[r²SCAN with spin–orbit coupling] Sc2Te3 (P-31c) (remark: The undoped crystal's own electrons and holes change the coefficient by 10 μV/K or more up to 10¹⁸ per cm³ at 300 K, up to 10¹⁹ at 600 K and up to 10²⁰ at 900 K, and the second set's often at heavier doping and lower temperature too. Those values hang on the gap, and on giving electrons and holes the same relaxation time. r2SCAN usually makes a gap too narrow. HSE06 gives these bands a gap of 0.54 eV): undoped Seebeck coefficient with scattering by density of states (300 K) = 286 μV/K, undoped Seebeck coefficient with scattering by density of states (600 K) = 165 μV/K, undoped Seebeck coefficient with scattering by density of states (900 K) = 129 μV/K